Calculated properties

- Na2MnSnO4 (space group P2/m), manganese-site iron (FeMn), substituted fraction x = 1/4: r²SCAN D(E) averaged from about 0.4 eV below to about 0.4 eV above EF 0.056 states/eV per atom, spin polarisation of the electronic states near the Fermi level -48.77 %, M_tot per cell 19.02 μ_B, max. atomic spin moment ms 4.386 μ_B
- Ge3Sb2SeTe5 (space group Cm), neutral Ge-on-Te antisite (site 1 of 5), 33-atom cell: LDA D(E) averaged from about 0.4 eV below to about 0.4 eV above EF 0.347 states/eV per atom
- Mo3SnS7Te (space group P3m1), molybdenum-site chromium (CrMo) (site 1 of 3), substituted fraction x = 1/9: LDA D(E) averaged from about 0.4 eV below to about 0.4 eV above EF 0.141 states/eV per atom, M_tot per cell 0.002 μ_B, max. atomic spin moment ms 0.035 μ_B
- Pd2P (space group Fm-3m), palladium-site platinum (PtPd), substituted fraction x = 1/16: r2SCAN+SOC D(E) averaged from about 0.4 eV below to about 0.4 eV above EF 0.631 states/eV per atom
- ordered TaW0.75Mo0.25 (space group Pmmm), tantalum-site niobium (NbTa) (next to 4 Mo and 4 W), substituted fraction x = 1/16: r²SCAN D(E) averaged from about 0.4 eV below to about 0.4 eV above EF 0.764 states/eV per atom
- SrTa2Nb2O6 (space group P4/mmm), neutral vacancy on the oxygen sublattice (VO) (4-fold site), 33 atoms per supercell: r2SCAN+rVV10 D(E) averaged from about 0.4 eV below to about 0.4 eV above EF 0.305 states/eV per atom
- PdIn2 (space group I4/mcm): optB88-vdW D(E) averaged from about 0.4 eV below to about 0.4 eV above EF 0.414 states/eV per atom
- MgYCu4 (space group F-43m), neutral copper-on-yttrium antisite (CuY), 24 atoms per supercell: r2SCAN+SOC D(E) averaged from about 0.4 eV below to about 0.4 eV above EF 0.454 states/eV per atom
- ordered In0.5Ga0.375Al0.125Se (space group P-42m), neutral vacancy on the gallium sublattice (VGa) (site 3 of 3), 32 atoms per supercell: GGA-PBEsol D(E) averaged from about 0.4 eV below to about 0.4 eV above EF 0.393 states/eV per atom
- AlB2-type ZrB2 (space group P6/mmm): PBEsol+U D(E) averaged from about 0.4 eV below to about 0.4 eV above EF 0.102 states/eV per atom
- Co2ZrSi2 (space group I4/mmm), silicon-site cadmium (CdSi), substituted fraction x = 1/10: r2SCAN+SOC D(E) averaged from about 0.4 eV below to about 0.4 eV above EF 0.521 states/eV per atom
- Ag4Au4Al (space group Cm): HSE12 D(E) averaged from about 0.4 eV below to about 0.4 eV above EF 0.233 states/eV per atom
- MgYAlGe2 (space group P3m1), germanium-site arsenic (AsGe) (next to 1 Al, 3 Mg and 3 Y), substituted fraction x = 1/12: rev-vdW-DF2 (remark: doubtful) D(E) averaged from about 0.4 eV below to about 0.4 eV above EF 0.184 states/eV per atom
- Ag14InSn (space group P4/mmm), neutral indium-on-silver antisite (InAg) (site 2 of 5), 32 atoms per supercell: HSEsol D(E) averaged from about 0.4 eV below to about 0.4 eV above EF 0.260 states/eV per atom
- Ca2Ag2Al3 (space group C2/m): r²SCAN D(E) averaged from about 0.4 eV below to about 0.4 eV above EF 0.451 states/eV per atom
- HfZr3SiC2 (space group Cmcm): r²SCAN D(E) averaged from about 0.4 eV below to about 0.4 eV above EF 0.430 states/eV per atom, modulus of rigidity (Hill average) 105.8 GPa, Young's modulus (Voigt–Reuss–Hill average) 263.3 GPa, enthalpy of mixing ΔH_mix from the Cmcm end members Zr4SiC2 and Hf4SiC2 4.715 meV atom⁻¹, VRH Poisson's ratio 0.245, polycrystalline longitudinal elastic wave velocity vl 6.469 km/s
- Ba8Bi5Se (space group I-4), neutral helium at an interstitial site (He_i), 28 atoms per supercell: TPSS D(E) averaged from about 0.4 eV below to about 0.4 eV above EF 0.648 states/eV per atom
- Sc4IrAl3 (space group Pmmm), neutral Sc-on-Al antisite (next to 6 Al and 8 Sc), 32-atom cell: HSE D(E) averaged from about 0.4 eV below to about 0.4 eV above EF 0.405 states/eV per atom
- Ti2AgAl3 (space group C2/m), silver-site copper (CuAg), substituted fraction x = 1/6: r²SCAN D(E) averaged from about 0.4 eV below to about 0.4 eV above EF 0.482 states/eV per atom
- In3NPSb (space group Cm), neutral phosphorus-on-nitrogen antisite (PN) (site 2 of 2), 36 atoms per supercell: HSE D(E) averaged from about 0.4 eV below to about 0.4 eV above EF 0.087 states/eV per atom
- Mn3Ge (space group Pm-3m), germanium-site platinum (PtGe), substituted fraction x = 1/8: LDA D(E) averaged from about 0.4 eV below to about 0.4 eV above EF 1.251 states/eV per atom, spin polarisation of the electronic states near the Fermi level 37.40 %, M_tot per cell 34.01 μ_B, max. atomic spin moment ms 1.625 μ_B
- In4NAs3 (space group Amm2): GGA-PBEsol D(E) averaged from about 0.4 eV below to about 0.4 eV above EF 0.192 states/eV per atom
- La2RhPdGe4 (space group Pm): GGA-PBEsol D(E) averaged from about 0.4 eV below to about 0.4 eV above EF 0.474 states/eV per atom
- Au2Zn3Sn2 (space group P63/mmc), neutral gold-on-zinc antisite (AuZn) (11-fold site), 42 atoms per supercell: vdW-DF-C09 D(E) averaged from about 0.4 eV below to about 0.4 eV above EF 0.318 states/eV per atom
- alpha-ThSi2-type LaGe2, germanium-site arsenic (AsGe), substituted fraction x = 1/20: GAM D(E) averaged from about 0.4 eV below to about 0.4 eV above EF 0.663 states/eV per atom
- Cr3Si-type Mo3Al, molybdenum-site germanium (GeMo), substituted fraction x = 1/24: HSEsol D(E) averaged from about 0.4 eV below to about 0.4 eV above EF 0.361 states/eV per atom
- Sc5ZrRh6 (space group C2/m), rhodium-site silver (AgRh) (next to 6 Sc and 2 Zr), substituted fraction x = 1/18: r²SCAN D(E) averaged from about 0.4 eV below to about 0.4 eV above EF 0.523 states/eV per atom
- TaIrAl (space group P-62m), neutral tantalum-on-aluminum antisite (TaAl), 27 atoms per supercell: r²SCAN D(E) averaged from about 0.4 eV below to about 0.4 eV above EF 0.455 states/eV per atom
- LaIrSiN (space group P4/nmm): GGA-PBEsol D(E) averaged from about 0.4 eV below to about 0.4 eV above EF 0.342 states/eV per atom
- Ba4Pd3 (space group I-43d), palladium-site lithium (LiPd), substituted fraction x = 1/12: r2SCAN+rVV10 D(E) averaged from about 0.4 eV below to about 0.4 eV above EF 0.563 states/eV per atom
- CeNi2Al3 (space group P6/mmm): GGA-PBEsol D(E) averaged from about 0.4 eV below to about 0.4 eV above EF 1.461 states/eV per atom
- Nb3Si2 (space group P4/mbm): rev-vdW-DF2 D(E) averaged from about 0.4 eV below to about 0.4 eV above EF 0.601 states/eV per atom